Calculated properties

- Sc23CmTe12S24 [Pmm2]: r²SCAN+rVV10 (remark: the magnetic order is undecided) largest atomic moment 6.59 μB, magnetisation 0.05 T, lead of parallel spins over the best other order 0.0 meV per magnetic atom
- MgPdSn(331) slab [No. 216]: r²SCAN surface energy 1.0 J/m2
- Co3Mn4O14 [Cc]: r²SCAN+U+rVV10 barrier to sliding 0.16 meV/Å², barrier to sliding, at the harder gap if there are two 0.16 meV/Å²
- CaN7 [No. 69]: r²SCAN density 1.36 g/cm³, energy above competing phases 94 meV/atom, cohesive energy 4.61 eV/atom, states at Fermi level 0.36 per eV per atom
- La12Ru36Si23C [No. 187]: r²SCAN magnetic moment 0.0 μB/atom
- L12 PdCu3(111) slab, sites: 1: RPA, on RPBE's structures adsorption energy of H in the RPA -0.29 eV
- Ti2NbBC2O [P-3m1]: r²SCAN formation energy -1.4 eV/atom
- Na3MoO5 [No. 138]: r²SCAN+U formation energy -1.9 eV/atom
- Ti2BP(10-12) slab [No. 194]: r²SCAN work function 4.2 eV
- V3Ni9Cu3Zn(001) slab [No. 11], slab: large: RPBE adsorption energy of H by RPBE -0.18 eV, adsorption energy of S by RPBE -0.95 eV, adsorption energy of H less that of S by RPBE 0.77 eV
- Ta11Ru6Hg2 [No. 139]: r²SCAN formation energy -0.3 eV/atom
- RaAcS2(10-17) slab [No. 166]: PBEsol work function 2.4 eV
- Ir2AsP3 [No. 4]: r²SCAN+rVV10 formation energy -0.8 eV/atom
- Sc7Pd39BeSn8Si(101) slab [No. 44]: PBEsol surface energy 1.6 J/m2
- Cu3Si2 [R-3m]: r²SCAN formation energy 0.1 eV/atom
- Hf2Pt2SnGe [R3m]: r²SCAN+rVV10 bulk modulus 162 GPa
- ZnH(OH) [No. 4], (10-1) facet: r²SCAN+rVV10 (remark: perhaps lowered by a distortion) surface energy 0.6 J/m2
- GaAlS3 [P31c]: r²SCAN+rVV10 density 3.17 g/cm³, energy above competing phases 16 meV/atom, cohesive energy 4.23 eV/atom
- Ta14Te7Se19 [No. 146]: r²SCAN shear modulus 37 GPa, Young's modulus 90 GPa
- FeSn3 [Cmce]: r²SCAN energy of the cheapest swap of two unlike atoms 1.71 eV
- CuAg3Zn2(100) slab [No. 12]: r²SCAN work function 4.1 eV
- Na5AuO3 [No. 72]: HSE06 computed least direct gap 3.45 eV, computed band gap with spin-orbit coupling 3.27 eV
- Nb4WCN4 [No. 38]: r²SCAN shear modulus 239 GPa, Young's modulus 583 GPa
- Ga2AlS4 [P63/mmc]: HSE06 computed least direct gap 2.61 eV, computed band gap with spin-orbit coupling 2.22 eV